First-principles data

Formula, System, Functional, Remark, Result
amorphous SiO2 surface bearing 4.1 OH groups per nm², "reaction O-H* + Ta(NtBu)(NMe2)3 → O-Ta(NHtBu)(NMe2)3* (Ta(NtBu)(NMe2)3 = (tert-butylimido)tris(dimethylamido)tantalum) at a full inhibitor layer of (dimethylamino)trimethylsilane (bound by SiMe3(NMe2) + H* → SiC3H9* + C2H7N; 2.8 per nm²), less one molecule per cell,, supercell area of 1.45 nm²", rev-vdW-DF2//r2SCAN+rVV10, not checked against measurements; one patch of a glass that a learned potential made; the slab has a lower form, reaction energy (from the separated reactants to the adsorbed products) -0.97 eV
bare (100) face of TiN, "reaction Ru(chd)(CO)3 → C9H7O3Ru* + H* (by C-H scission, on the surface's metal atoms; Ru(chd)(CO)3 = tricarbonyl(1,3-cyclohexadiene)ruthenium) at a full inhibitor layer of aniline (bound by aniline → C6H6N* + ½ H2; 4.5 per nm²), less one molecule per cell,, supercell area of 1.78 nm²", r2SCAN+rVV10, not checked against measurements; other bonds change too, reaction energy (from the separated reactants to the adsorbed products) 0.95 eV
bare W(110), "reaction MoO2(acac)2 → C10H13MoO6* + H* (by C-H scission; MoO2(acac)2 = bis(acetylacetonato)dioxomolybdenum) at a full inhibitor layer of aniline (bound by aniline → C6H6N* + ½ H2; 2.7 per nm²), less one molecule per cell,, 1.48 nm² cell, gas at 10 Pa", transition-state theory on optB88-vdW//r2SCAN+rVV10, not checked against measurements; assumes that the H is carried off; with estimated vibrations, "log10 of the net rate per site in s⁻¹, ignoring competing reactions (150 °C) 0.8; log10 of the net rate per site in s⁻¹, ignoring competing reactions (250 °C) 3.1; log10 of the net rate per site in s⁻¹, ignoring competing reactions (350 °C) 4.0"
amorphous HfO2 surface bearing 6.7 OH groups per nm², "reaction Hf(NMe2)4 → HfC8H24N4(H)* (in which the surface's O-H bond parts, with what it took from the surface in brackets; Hf(NMe2)4 = tetrakis(dimethylamido)hafnium) at a full inhibitor layer of octylphosphonic acid (bound by OctPO3H2 + OH* → PC8H17O3* + H* + H2O; 5.0 per nm²), 1.19 nm² surface unit cell, gas-phase pressure of 10 Pa", transition-state theory on r2SCAN+rVV10, "not checked against measurements; from a constrained structure, not a true saddle; one patch of a glass that a learned potential made; the final products' energy is unknown; the reference layer relaxed to a lower form; with estimated vibrations", "log10 of the net rate per site in s⁻¹, ignoring competing reactions (150 °C) -115.1; log10 of the net rate per site in s⁻¹, ignoring competing reactions (250 °C) -94.2; log10 of the net rate per site in s⁻¹, ignoring competing reactions (350 °C) -79.9"
hydroxylated wurtzite ZnO(0001) (5.6 bridging OH/nm²), "reaction HfCl4 → HfCl3* + Cl* at a full inhibitor layer of butanethiol (bound by BuSH + OH* → C4H9S* + H2O; 5.5 per nm²), less one molecule per cell,, 1.44 nm² surface unit cell, gas-phase pressure of 10 Pa", transition-state theory on ωB97M-V//r2SCAN+rVV10, "not checked against measurements; from a constrained structure, not a true saddle; in the adsorbed product the ligand only bridges to the surface; other bonds change too; the polar slab has an unscreened field; the top may be a constrained point on the way into the layer; the top of the way in, as none of the reaction's own was located; with estimated vibrations", "log10 of the net rate per site in s⁻¹, ignoring competing reactions (150 °C) -2.1; log10 of the net rate per site in s⁻¹, ignoring competing reactions (250 °C) -1.9; log10 of the net rate per site in s⁻¹, ignoring competing reactions (350 °C) -1.8"
amorphous MoO3 with 4.1 OH per nm² (a model of molybdenum's native oxide), "reaction MoCl5 → MoCl4* + Cl* at a full inhibitor layer of acetic acid (bound by AcOH + OH* → C2H3O2* + H2O; 4.1 per nm²), 1.46 nm² cell, gas at 10 Pa", transition-state theory on r2SCAN+rVV10, "not checked against measurements; a structure isn't fully relaxed; from a constrained structure, not a true saddle; may be too low, as electrons probably enter the slab's coarsely sampled conduction band; one patch of a glass that a learned potential made; the reference layer relaxed to a lower form; the top may be a constrained point on the way into the layer; with estimated vibrations", "Arrhenius activation energy of the reaction from the adsorbed state (400 °C) 0.47 eV; log10 of the prefactor of the reaction from the adsorbed state in s⁻¹ (400 °C) 13.2; log10 of the rate constant of the reaction from the adsorbed state in s⁻¹ (400 °C) 9.7; log10 of the forward rate per site in s⁻¹, ignoring the reverse reaction (400 °C) 3.3"
"Si(100)-(2×1), with one H on each dimer atom, carrying the product of Mo(cht)(CO)3 → Mo(cht)(CO)2* + CO", "reaction Mo(cht)(CO)2* + H2 → Mo(cht)(CO)(H2)* + CO, 1.18 nm² cell", rev-vdW-DF2//r2SCAN+rVV10, not checked against measurements; the saddle may be that of another motion, activation barrier (from the adsorbed state) 1.86 eV; transition-state energy (relative to the separated reactants) 1.80 eV
bare Ru(0001), "reaction Ru(EtCp)2 → C14H17Ru* + H* (by C-H scission; Ru(EtCp)2 = bis(ethylcyclopentadienyl)ruthenium) at a full inhibitor layer of benzoic acid (bound by PhCOOH → C7H5O2* + ½ H2; 1.9 per nm²), less one molecule per cell,, 1.57 nm² cell", r2SCAN+rVV10, "not checked against measurements; an unconfirmed saddle; the inhibitors move aside, over an unknown barrier", "transition-state energy (relative to the separated reactants) -1.59 eV; activation barrier (from the adsorbed state) 0.94 eV; shift of the transition-state energy by the inhibitor (inhibited less uninhibited surface, each at its best site) 0.70 eV"